r²SCAN+rVV10 run on PuOBr2 (space group Immm) finished: magnetization M = 1.00 Bohr magnetons per atom
DFT-r2SCAN run on RhScSb (space group Pnma, no. 62) finished: mean Bader atomic volume of scandium = 11.7 Å3, mean Bader atomic volume of rhodium = 22.1 Å3, mean Bader atomic volume of antimony = 23.8 Å3
r²SCAN+U run on MoW3Na2K2O12 (space group Amm2, no. 38) finished: mean net atomic charge of K from Bader analysis = 0.84 e, mean net atomic charge of Na from Bader analysis = 0.91 e, mean net atomic charge of W from Bader analysis = 3.01 e, mean net atomic charge of Mo from Bader analysis = 2.33 e, mean net atomic charge of O from Bader analysis = -1.24 e
r²SCAN+rVV10 run on ordered Mg0.5Hg0.5Se (space group Pmn2_1, no. 31) finished: me*[100] = 0.11 m_0, effective electron mass in the b direction = 0.14 m_0, electron effective mass along c = 0.15 m_0
DFT-r2SCAN run on RhNi4Ca2Ge3 (space group P-4m2, no. 115) finished: magnetic moment at the Rh site = 0.22 μB
r²SCAN+U run on CoAgF3 (space group R-3c, no. 167) finished: silver electric field gradient (Vzz) = 5.91 ×10²¹ V/m², EFG asymmetry parameter η at the Ag site = 0.00, cobalt electric field gradient (Vzz) = 9.26 ×10²¹ V/m², EFG asymmetry parameter η at the Co site = 0.00, magnitude of the Co quadrupole coupling constant = 94.0 MHz, highest zero-field quadrupole resonance frequency of the Co nuclei = 20.1 MHz
r²SCAN+rVV10 shifted to the HSE06 gap run on TlCs4SbCl12 (space group I4_1/amd, no. 141) finished: theoretical absorption onset relative to the band gap = 0.38 eV, threshold energy for direct absorption of 10 per micrometer = 4.09 eV, coefficient of direct absorption for 589 nm light = 0.19 per μm, ideal solar cell efficiency for a 0.5 μm thick absorber with direct absorption only = 14.3 %
DFT-r2SCAN run on SnNiRh2 (space group I4/mmm, no. 139) finished: mean net atomic charge of Rh from Bader analysis = -0.51 e, mean net atomic charge of Ni from Bader analysis = 0.22 e, mean net atomic charge of Sn from Bader analysis = 0.80 e